Computed values

Crystal	Space group	Method	Remark	Result
monoclinic ZnMg2Te3	#9	r2SCAN+rVV10	-	lattice thermal conductivity κa at 300 K from r2SCAN BTE calculations 10.41 W/m·K; lattice contribution to the thermal conductivity along b at 300 K (Boltzmann transport, r2SCAN meta-GGA) 9.45 W/m·K; lattice thermal conductivity κL in the c direction at 300 K from the phonon BTE with the r2SCAN functional 10.37 W/m·K; MFP below which phonons contribute 50% of κ_lat at 300 K (r²SCAN, BTE) 249.1 nm; lattice contribution to the thermal conductivity at 300 K (directional average, single isotope per element, r2SCAN + BTE) 10.27 W/m·K; fractional four-phonon contribution to the inverse lifetime of heat-carrying phonons at 300 K from Boltzmann transport theory at the r2SCAN level 18.0 %
rhombohedral Mn3NaI8	#166	r2SCAN+rVV10	without scattering by electrons or spins; metallic, and in good metals electrons carry most of the heat; the lattice part leaves out scattering by electrons, so may be too high	lattice thermal conductivity κa at 300 K from r2SCAN BTE calculations 1.17 W/m·K; lattice contribution to the thermal conductivity along b at 300 K (Boltzmann transport, r2SCAN meta-GGA) 1.17 W/m·K; lattice thermal conductivity κL in the c direction at 300 K from the phonon BTE with the r2SCAN functional 0.41 W/m·K; lattice contribution to the thermal conductivity at 300 K (directional average, single isotope per element, r2SCAN + BTE) 0.92 W/m·K; r2SCAN-BTE phonon thermal conductivity at 300 K, maximised over all directions 1.17 W/m·K
tetragonal LaOF	-	r²SCAN	-	lattice thermal conductivity κa at 300 K from r2SCAN BTE calculations 8.40 W/m·K; lattice contribution to the thermal conductivity along b at 300 K (Boltzmann transport, r2SCAN meta-GGA) 8.40 W/m·K; lattice thermal conductivity κL in the c direction at 300 K from the phonon BTE with the r2SCAN functional 4.78 W/m·K; MFP below which phonons contribute 50% of κ_lat at 300 K (r²SCAN, BTE) 16.3 nm; lattice contribution to the thermal conductivity at 300 K (directional average, single isotope per element, r2SCAN + BTE) 7.20 W/m·K; fractional four-phonon contribution to the inverse lifetime of heat-carrying phonons at 300 K from Boltzmann transport theory at the r2SCAN level 6.0 %
rhombohedral Li6TeO6	#148	r²SCAN	-	lattice thermal conductivity κa at 300 K from r2SCAN BTE calculations 4.24 W/m·K; lattice contribution to the thermal conductivity along b at 300 K (Boltzmann transport, r2SCAN meta-GGA) 4.24 W/m·K; lattice thermal conductivity κL in the c direction at 300 K from the phonon BTE with the r2SCAN functional 3.54 W/m·K; MFP below which phonons contribute 50% of κ_lat at 300 K (r²SCAN, BTE) 18.2 nm; lattice contribution to the thermal conductivity at 300 K (directional average, single isotope per element, r2SCAN + BTE) 4.03 W/m·K; fractional four-phonon contribution to the inverse lifetime of heat-carrying phonons at 300 K from Boltzmann transport theory at the r2SCAN level 21.8 %